Calculated properties

| formula | space group | system | method | remark | result |
|---|---|---|---|---|---|
| TS of the ligand exchange IrCl(CO)3(g) + SiH(CH3)3(g) → IrH(CO)3(g) + SiCl(CH3)3(g) | - | singlet pathway, elementary step 1 of 2 | ωB97X-D3(BJ) | - | d(Si–Cl) for the bond formed by the reaction 3.41 Å; MBO of the Si–Cl bond that forms in the reaction 0.00 |
| m-HfO2 | - | niobium on the hafnium site next to calcium on the hafnium site, charge -1, atom: Nb with 7 O at 1.87 to 2.28 Å, part of the defect | r2SCAN meta-GGA | - | ground-state q_Bader(Nb) 2.81 e |
| bare Si(111), with adatoms and rest atoms (2×2) | - | C atom (bonded to 3 H and Si; C-Si 1.85 Å; one of 2 alike) of intact adsorbed SiMe3(NMe2), coverage 0.65 per nm² | r²SCAN ΔSCF on r²SCAN+rVV10 geometries | its lab check passed, but had no case like this; the real surface's full reconstruction is left out | E_B(C 1s) (adsorbate-free surface E_vac = 0, calibrated to one experimental line) 289.80 eV |
| α-quartz SiO2 | - | potassium in an interstitial position next to zirconium on the silicon site, charge 0, spin 1/2, about C1 symmetry, nucleus: Si with 4 O at 1.58 to 1.63 Å, 3.23 Å from the atom with the most spin | PBEsol on HSE06 geometries | this charge is never the stable one | site spin magnetisation (Voronoi-cell integration) 0.005 electrons |
| beta-Si3N4 | - | titanium on the silicon site next to carbon on the silicon site, total magnetic moment 1 μB for q = +1 and 0 μB for q = 0, metastable configuration at q = 0 | r2SCAN meta-GGA | from an extrapolated curve; such barriers missed their lab check, and real ones can be far lower | classical hole capture barrier at charge 0 from the configuration coordinate diagram 0.01 eV; activation barrier for capture of a hole at charge 0, Marcus model 0.02 eV |
| zinc-blende GaAs | F-43m | interstitial Ti, charge +2, spin 1, about C3v symmetry, nucleus: As with 4 Ga at 2.49 to 2.56 Å and 1 Ti at 2.80 Å, 2.8 Å from the atom with the most spin, mean of 3 alike | DD-PBE0 on HSE06 geometries | the isotropic part lacks core polarization | ⁷⁵As isotropic hyperfine coupling constant a_iso -7.56 MHz; ⁷⁵As dipolar hyperfine coupling A_dip (A∥ = A_iso + 2A_dip) 3.89 MHz |
| cubic Ni3Si | Pm-3m, No. 221 | argon in an interstitial position, another low site, Ar takes a site of Si and pushes that atom out, Ar next to 11 Ni and 2 Si, host Si/Ni displaced off the lattice sites, 0.51 Å from the nearest ideal Si site | r2SCAN meta-GGA | rough, from a coarse k-mesh | trace of the relaxation volume tensor 31.2 Å^3 |
| H diffusion along the Σ9 (114)[1-10] symmetric tilt grain boundary in bcc W | - | - | RPBE | the same calculation in r2SCAN missed its lab check | ΔE_sub of H relative to the most stable H state there 1.85 eV; interstitial H energy relative to the most stable H site there 0.00 eV |
| cubic Sc2O3 | - | tungsten in an interstitial position | DD-RSH-CAM | a lower state may be missing; a further charge may be stable; this method missed its lab check | highest stable defect charge state 6 e; lowest value of q among the stable charge states 0.00 e |
| uncovered (111) face of iridium | - | C atom (in C7H9; bonded to 3 H and C) of the adsorbed product of the step Ru(EtCp)2 → Ru(EtCp)* + EtCp*, surface coverage 0.98 nm⁻² | PBEsol ΔSCF on r²SCAN+rVV10 geometries | its lab check passed, but had no case like this; the product may have lower forms | C 1s core-level binding energy relative to E_F (calibrated against one experimental peak) 284.37 eV |
| (0001) surface of LaF3 | - | ligand transfer F* + HI → I* + HF, which hands I to a top La atom (originally bonded to 9 F), surface area of 1.33 nm² per cell | transition-state theory on rev-vdW-DF2//r²SCAN+rVV10 | r2SCAN+rVV10 missed its lab check on barriers; a higher saddle may lie on the way; a lower path may exist; other bonds change too; the products lie above the transition state; the saddle may be that of another motion | log10 of the rate in s⁻¹ at which a free site reacts over the barrier with the gas at 1 Torr, 150 °C 3.4; log10 of the rate in s⁻¹ at which a free site reacts over the barrier with the gas at 1 Torr, 250 °C 3.2; log10 of the rate in s⁻¹ at which a free site reacts over the barrier with the gas at 1 Torr, 350 °C 3.0; log10 of the rate constant (s⁻¹) from the adsorbed state at 150 °C 11.0; log10 of the rate constant (s⁻¹) from the adsorbed state at 250 °C 11.3; log10 of the rate constant (s⁻¹) from the adsorbed state at 350 °C 11.4 |
| the reaction Ni(CH2CHCH2)Cp(g) + 3 SiH3N(CH3)2(g) → NiSi2(s) + CpH(g) + SiH3CH2CHCH2(g) + 3 HN(CH3)2(g) + H2(g) | - | - | RPBE//rev-vdW-DF2 | this method missed its lab check, putting depositions too far uphill | reaction energy (electronic) -1.53 eV; reaction Gibbs energy at 200 °C with all gaseous species at partial pressures of 1 bar -2.51 eV; reaction Gibbs energy at 300 °C with all gaseous species at partial pressures of 1 bar -2.76 eV; reaction Gibbs energy at 400 °C with all gaseous species at partial pressures of 1 bar -3.00 eV |
| the gas-phase abstraction Rh(Me-amd)(CO)2 + F → Rh(CH3NC(CH2)NCH3)(CO)2 + HF | - | Me-amd: N,N'-dimethylacetamidinate | r²SCAN-D4 on a saddle from the learned potential OrbMol-v2 | not checked against measurements; DFT didn't confirm this saddle | electronic energy of the doublet transition state relative to the separated reactants -140.4 kJ mol⁻¹ |
| free-standing (111) slab of monoclinic (P21/c) HfO2 with 6 cation layers | - | clean surfaces, 2 La substituting for Hf and 1 O vacancy per 49 Å² cell, dopants in the subsurface (second) cation layer | r²SCAN+rVV10 | not checked against measurements | E_sol (from h-La2O3, releasing m-HfO2) 0.213 eV per La; Δ(E_vac,near − E_vac,far) on doping (faces near to and far from the dopants) -0.89 eV |
| amorphous In-Ga oxide (In:Ga = 2:1) | - | In atom (neighbours O at 2.05, 2.08, 2.16, 2.22 and 2.24 Å; nearest metal Ga at 3.12 Å), defect-free, quenched sample 5 | HSE06 ΔSCF on r²SCAN geometries | not checked against measurements; a learned potential made the glass | In 3d core-level binding energy shift relative to the In average in the defect-free film 0.23 eV |
| C14 YOs2 | - | - | r²SCAN with spin–orbit coupling + Boltzmann transport | the same calculation in r2SCAN missed its lab check; the phonons aren't converged; the lattice has imaginary phonons at 295 K in one or more functionals; the mean free path is too short for Boltzmann transport to be reliable | phonon-limited electrical resistivity along a at 295 K 157 micro-ohm cm; phonon-limited electrical resistivity along c at 295 K 87.9 micro-ohm cm; direction-averaged phonon-limited resistivity at 295 K 124 micro-ohm cm |